| Compound | Space group | Theory | Remark | Excess enthalpy over a mechanical mixture of P4/mmm Ti$_2$NbNi and P4/mmm Ti$_2$MoNi [meV/atom] |
|---|---|---|---|---|
| Ti$_6$NbMo$_2$Ni$_3$ | Cmmm | BLYP | doubtful: it includes the strain energy of another functional's geometry | 7.249 |